Computed values

According to transition-state theory on rev-vdW-DF2//r2SCAN+rVV10, tetrakis(dimethylamido)hafnium adsorbed on a full inhibitor layer of trimethoxy(propyl)silane (bound by Si(nPr)(OMe)3 + H* → SiC5H13O2* + CH4O; 2.0 per nm²) on non-crystalline TiO2 with 4.1 surface OH groups per square nanometer (1.46 nm² cell, gas at 10 Pa) (remark: not checked against measurements; one patch of a glass that a learned potential made; with estimated vibrations) has a log10 of the equilibrium fractional coverage by the intact molecule, ignoring reactions (250 °C) of -8.4. According to transition-state theory on r2SCAN+rVV10, tris(acetylacetonato)ruthenium adsorbed on amorphous Si3N4 with 4.3 NH2 and 4.3 NH per nm² (2.33 nm² cell, gas at 10 Pa) (remark: not checked against measurements; one patch of a glass that a learned potential made; the slab has a lower form) has a log10 of the equilibrium fractional coverage by the intact molecule, ignoring reactions (250 °C) of -5.9. According to transition-state theory on r2SCAN+rVV10, (cyclopentadienyl)tris(dimethylamido)hafnium adsorbed on a full inhibitor layer of butyl(dimethylamino)dimethylsilane (bound by SiMe2(nBu)(NMe2) → SiC8H20N* + ½ H2; 2.0 per nm²) on bare W(110) slab (1.48 nm² cell, gas at 10 Pa) (remark: not checked against measurements; with estimated vibrations) has a log10 of the equilibrium fractional coverage by the intact molecule, ignoring reactions (250 °C) of -6.6. According to transition-state theory on rev-vdW-DF2//r2SCAN+rVV10, bis(2,4-dimethylpentadienyl)ruthenium adsorbed on a full inhibitor layer of (dimethylamino)trimethylsilane (bound by SiMe3(NMe2) + H* → SiC3H9* + C2H7N; 2.8 per nm²), less one molecule per cell, on non-crystalline SiO2 with 4.1 surface OH groups per square nanometer (1.45 nm² cell, gas at 10 Pa) (remark: not checked against measurements; one patch of a glass that a learned potential made; the slab has a lower form; with estimated vibrations) has a log10 of the equilibrium fractional coverage by the intact molecule, ignoring reactions (250 °C) of -9.3. According to transition-state theory on r2SCAN+rVV10, TiCl4 adsorbed on a full inhibitor layer of (dimethylamino)trimethylsilane (bound by SiMe3(NMe2) → SiC5H14N* + ½ H2; 1.9 per nm²), less one molecule per cell, on bare Ru(0001) slab (1.57 nm² cell, gas at 10 Pa) (remark: not checked against measurements; with estimated vibrations) has a log10 of the equilibrium fractional coverage by the intact molecule, ignoring reactions (250 °C) of 0.0. According to transition-state theory on rev-vdW-DF2//r2SCAN+rVV10, dicarbonyl(methylcyclopentadienyl)(nitrosyl)molybdenum adsorbed on a full inhibitor layer of acetylacetone (enol) (bound by Hacac → C5H7O2* + ½ H2; 3.4 per nm²), less one molecule per cell, on clean TiN(100) (1.78 nm² cell, gas at 10 Pa) (remark: not checked against measurements; it binds more strongly between the inhibitors; with estimated vibrations) has a log10 of the equilibrium fractional coverage by the intact molecule, ignoring reactions (250 °C) of -10.5. At the transition-state theory on HSE06-D3(BJ)//r2SCAN+rVV10 level, Mo(C6H6)2 adsorbed on a full inhibitor layer of acetylacetone (enol) (bound by Hacac + OH* → C5H7O2* + H2O; 3.6 per nm²) on non-crystalline Al2O3 with 7.2 surface OH groups per square nanometer (1.11 nm² cell, gas at 10 Pa) (remark: not checked against measurements; a structure isn't fully relaxed; one patch of a glass that a learned potential made; the slab has a lower form; with estimated vibrations) shows a log10 of the equilibrium fractional coverage by the intact molecule, ignoring reactions (250 °C) of -6.6. At the transition-state theory on rev-vdW-DF2//r2SCAN+rVV10 level, methanesulfonic acid adsorbed on bare Mo(110) slab (1.12 nm² cell, gas at 10 Pa) (remark: this method missed its lab check on desorption; a lower, reacted state exists) shows a log10 of the equilibrium fractional coverage by the intact molecule, ignoring reactions (250 °C) of -3.6. At the transition-state theory on optB88-vdW//r2SCAN+rVV10 level, (dimethylamino)trimethylsilane adsorbed on bare tetragonal W2N(001), of the β-Mo2N type (1.46 nm² cell, gas at 10 Pa) (remark: not checked against measurements; its electronic state is in doubt; the slab has a lower form) shows a log10 of the equilibrium fractional coverage by the intact molecule, ignoring reactions (250 °C) of -1.9. According to transition-state theory on r2SCAN+rVV10, tetrakis(dimethylamido)hafnium adsorbed on a full inhibitor layer of (dimethylamino)dimethyl(octyl)silane (bound by SiMe2(nOct)(NMe2) → SiC12H28N* + ½ H2; 1.3 per nm²) on bare Cu(111) slab (1.48 nm² cell, gas at 10 Pa) (remark: not checked against measurements; with estimated vibrations) has a log10 of the equilibrium fractional coverage by the intact molecule, ignoring reactions (250 °C) of -8.8. At the transition-state theory on HSE06-D3(BJ)//r2SCAN+rVV10 level, (cyclopentadienyl)tris(dimethylamido)hafnium adsorbed on a full inhibitor layer of butylamine (bound by BuNH2 + OH* → C4H10N* + H2O; 4.2 per nm²), less one molecule per cell, on non-crystalline HfO2 with 6.7 surface OH groups per square nanometer (1.19 nm² cell, gas at 10 Pa) (remark: not checked against measurements; one patch of a glass that a learned potential made; with estimated vibrations) shows a log10 of the equilibrium fractional coverage by the intact molecule, ignoring reactions (250 °C) of -7.9. At the transition-state theory on r2SCAN+rVV10 level, bis(dimethylamino)dimethylsilane adsorbed on bare Co(0001) slab (0.84 nm² cell, gas at 10 Pa) (remark: crowded by its periodic images) shows a log10 of the equilibrium fractional coverage by the intact molecule, ignoring reactions (250 °C) of -3.1. According to transition-state theory on optB88-vdW//r2SCAN+rVV10, bis(ethylcyclopentadienyl)ruthenium adsorbed on a full inhibitor layer of trimethoxy(propyl)silane (bound by Si(nPr)(OMe)3 + H* → SiC5H13O2* + CH4O; 2.3 per nm²), less one molecule per cell, on hydroxylated monoclinic ZrO2(-111), with 4.5 bridging OH per nm² (1.33 nm² cell, gas at 10 Pa) (remark: not checked against measurements; with estimated vibrations) has a log10 of the equilibrium fractional coverage by the intact molecule, ignoring reactions (250 °C) of -1.3. At the transition-state theory on rev-vdW-DF2//r2SCAN+rVV10 level, (1-ethyl-1,4-cyclohexadiene)(ethylbenzene)ruthenium adsorbed on bare Pt(111) slab (1.07 nm² cell, gas at 10 Pa) (remark: this method missed its lab check on desorption; crowded by its periodic images; its electronic state is in doubt; the adsorbed molecule has a nearly broken bond) shows a log10 of the equilibrium fractional coverage by the intact molecule, ignoring reactions (250 °C) of 0.0. At the transition-state theory on HSE06-D3(BJ)//r2SCAN+rVV10 level, tetraisopropoxohafnium adsorbed on Cu2O(100) with 5.6 bridging OH per 100 Å² (model for the native oxide on copper) (1.43 nm² cell, gas at 10 Pa) (remark: not checked against measurements; crowded by its periodic images; includes a rearrangement of the surface) shows a log10 of the equilibrium fractional coverage by the intact molecule, ignoring reactions (250 °C) of -2.6. According to transition-state theory on optB88-vdW//r2SCAN+rVV10, acetylacetone (enol) adsorbed on AlN(0001) with a mixed 3:1 NH2:NH3 termination, one group on every top Al atom (1.00 nm² cell, gas at 10 Pa) (remark: not checked against measurements; the polar slab has an unscreened field) has a log10 of the equilibrium fractional coverage by the intact molecule, ignoring reactions (250 °C) of -6.6. According to transition-state theory on ωB97M-V//r2SCAN+rVV10, tricarbonyl(trimethylenemethane)ruthenium adsorbed on a full inhibitor layer of ethanol (bound by EtOH + OH* → C2H5O* + H2O; 4.7 per nm²), less one molecule per cell, on non-crystalline Ta2O5 with 4.7 surface OH groups per square nanometer (1.27 nm² cell, gas at 10 Pa) (remark: not checked against measurements; one patch of a glass that a learned potential made; the slab has a lower form; with estimated vibrations) has a log10 of the equilibrium fractional coverage by the intact molecule, ignoring reactions (250 °C) of -7.6. According to transition-state theory on optB88-vdW//r2SCAN+rVV10, tetrakis(ethylmethylamido)hafnium adsorbed on clean C54-TiSi2(001) (1.57 nm² cell, gas at 10 Pa) (remark: not checked against measurements; includes a rearrangement of the surface; the slab has a lower form) has a log10 of the equilibrium fractional coverage by the intact molecule, ignoring reactions (250 °C) of 0.0. According to transition-state theory on r2SCAN+rVV10, pyridine adsorbed on amorphous MoO3 with 4.1 OH per nm² (a model of molybdenum's native oxide) (1.46 nm² cell, gas at 10 Pa) (remark: not checked against measurements; one patch of a glass that a learned potential made) has a log10 of the equilibrium fractional coverage by the intact molecule, ignoring reactions (250 °C) of -5.7.